Computed values

Calculations on the (10-11) surface of CaAu3Al7 (R-3c) (ending in half a plane of AuAl over Al) with r2SCAN yield a work function of 4.1 eV. With r2SCAN, we obtain for the (110) surface of BaIrO2 (Cmcm) (ending in Ba over O) a work function of 2.0 eV. With r2SCAN, we obtain for the (101) surface of tetragonal Ce5Tl3 (I4/mcm) (Ce-terminated, with Tl beneath) a work function of 3.1 eV. With r2SCAN, we obtain for the (10-11) surface of hexagonal Ba3Al5 (P63/mmc) (Ba-terminated, with Al beneath) a work function of 2.6 eV. With r2SCAN, we obtain for the (100) surface of monoclinic Ti3Ni4P4 (Pm) (terminated by a half-occupied layer of Ti, with Ni and 2 P beneath) a work function of 3.3 eV. Calculations on the (111) surface of cubic TbSb (Fm-3m) (terminated by a half-occupied layer of Sb, with Tb beneath) with r²SCAN+rVV10 yield a work function of 5.1 eV. With r2SCAN, we obtain for the (100) surface of Fe5C2 (C2/c) (ending in half a plane of Fe over Fe and C) a work function of 4.2 eV. Calculations on the (100) surface of orthorhombic CaW2O6 (Pmn21) (CaO2-terminated, with 2 O beneath) with r2SCAN yield a work function of 2.9 eV. With r2SCAN, we obtain for the (210) surface of tetragonal Mg2Ir5GaB2 (P4/mbm) (Mg-terminated, with Mg and Ir3Ga beneath) a work function of 4.3 eV. With r2SCAN, we obtain for the (010) surface of Fe5B6 (Cmmm) (ending in Fe over B and B) a work function of 4.5 eV. Calculations on the (001) surface of tetragonal BaMg2InSn (P4/nmm) (Ba-terminated, with Sn beneath) with r2SCAN yield a work function of 1.8 eV. With r2SCAN, we obtain for the (100) surface of SrCu2Ga5 (Immm) (ending in SrCu2Ga5 over SrCu2Ga5) a work function of 4.0 eV. With r2SCAN, we obtain for the (001) surface of orthorhombic ScNiP (Pnma) (Ni-terminated, with P beneath) a work function of 4.0 eV. Calculations on the (010) surface of DyCr6Ge6 (Amm2) (ending in DyCr2Ge2 over 2 Ge) with r2SCAN yield a work function of 3.9 eV. Calculations on the (001) surface of orthorhombic Sc4C2As (Cmcm) (terminated by a half-occupied layer of ScAs, with Sc beneath) with r2SCAN yield a work function of 3.6 eV. Calculations on the (001) surface of orthorhombic Sc5Al (Cmmm) (Sc2Al-terminated, with 3 Sc beneath) with r2SCAN yield a work function of 3.1 eV. With r2SCAN, we obtain for the (10-10) surface of hexagonal NdPt5 (P6/mmm) (terminated by a half-occupied layer of Pt, with NdPt beneath) a work function of 4.4 eV. Calculations on the (311) surface of cubic GaMo4Te4Se4 (F-43m) (TeSe-terminated, with Ga beneath) with r2SCAN yield a work function of 5.0 eV. With r2SCAN, we obtain for the (100) surface of tetragonal TiFe2Pt (P4/mmm) (TiFe-terminated, with FePt beneath) a work function of 4.2 eV. With r2SCAN, we obtain for the (010) surface of Ca2Zn3Si (Fmmm) (ending in half a plane of CaZn2 over CaZnSi) a work function of 3.3 eV. Calculations on the (101) surface of tetragonal AgCu2SbTe4 (I-42m) (terminated by a half-occupied layer of Te, with Ag beneath) with r²SCAN+rVV10 yield a work function of 5.1 eV. Calculations on the (101) surface of tetragonal EuRhSi3 (I4mm) (Si-terminated, with Si and Rh beneath) with r2SCAN yield a work function of 4.9 eV. Calculations on the (100) surface of InTe5 (Cm) (ending in Te over Te and In) with r²SCAN+rVV10 yield a work function of 4.2 eV. With r2SCAN, we obtain for the (001) surface of tetragonal HfCuSiAs (P4/nmm) (As-terminated, with Hf beneath) a work function of 5.2 eV. Calculations on the (010) surface of triclinic BaRuO4F (P-1) (O-terminated, with O beneath) with r2SCAN yield a work function of 5.9 eV. With r2SCAN, we obtain for the (001) surface of orthorhombic CrNiP (Pnma) (Cr-terminated, with P beneath) a work function of 4.2 eV. With r2SCAN, we obtain for the (001) surface of Zr4AlC2 (Cmcm) (ending in Zr over C) a work function of 3.0 eV. Calculations on the (0001) surface of rhombohedral Sc8C4N (R-3m) (terminated by a half-occupied layer of N, with 3 Sc beneath) with r2SCAN yield a work function of 4.0 eV. With r2SCAN, we obtain for the (012) surface of orthorhombic CoNi3 (Pmmm) (CoNi3-terminated, with CoNi3 beneath) a work function of 4.9 eV. Calculations on the (10-11) surface of hexagonal BaSn3 (P63/mmc) (terminated by 2 Sn, with Ba beneath) with r2SCAN yield a work function of 3.7 eV. Calculations on the (110) surface of Ti4CrSi3 (I4/mcm) (ending in Cr2Si2 over 2 Ti) with r2SCAN yield a work function of 4.8 eV. Calculations on the (100) surface of orthorhombic DyFe2SiC (Cmcm) (DyFe2SiC-terminated, with DyFe2SiC beneath) with r2SCAN yield a work function of 4.0 eV.